Calculated properties

monoclinic HfO2, Ta_{i}, -2 charge state, S = 1/2, symmetry close to C1
functional: r²SCAN on HSE06 geometries
remark: this charge is never the stable one
total spin population on the Hf atoms: 0.20 electrons
total spin population on the O atoms: 0.31 electrons
total spin population on the Ta atoms: 0.49 electrons

one Ni atom on free-standing pristine monolayer h-BN
functional: r²SCAN+rVV10
remark: this method missed its lab check
maximum binding energy over all sites, relative to the free atom (positive = bound): 0.66 eV
saddle-point energy for permeation relative to the free atom: 4.52 eV
energy of the Ni atom at its global minimum site, bulk Ni as reference: 4.19 eV
ΔETS for passing through the sheet (ref. bulk Ni): 9.37 eV

dehydrated amorphous SiO2 with 1.4 free OH groups per nm² and strained, exposed Si atoms, reaction SiMe3(NMe2) → SiMe3* + NMe2* (opening one of the surface's Si-O bonds; SiMe3(NMe2) = (dimethylamino)trimethylsilane), 1.45 nm² slab cell, gas phase at 10 Pa
functional: transition-state theory on ωB97M-V//r²SCAN+rVV10
remark: r2SCAN+rVV10 missed its lab check on sticking probabilities; a lower path may exist; an unconfirmed saddle; one patch of a glass that a learned potential made; the slab has a lower form; with estimated vibrations
log10 of the net turnover frequency in s⁻¹ at 150 °C, neglecting competing reactions: 3.8
log10 of the net turnover frequency in s⁻¹ at 250 °C, neglecting competing reactions: 4.3
log10 of the net turnover frequency in s⁻¹ at 350 °C, neglecting competing reactions: 4.3
log10 of the net turnover frequency in s⁻¹ at 450 °C, neglecting competing reactions: 4.2

gas-phase dissociative electron attachment e⁻ + SnEtCl2 → SnEtCl⁻ + Cl
functional: PBE0-D3(BJ)//ωB97X-D3(BJ)
remark: not checked against measurements
thermochemical threshold at 0 K: 1.44 eV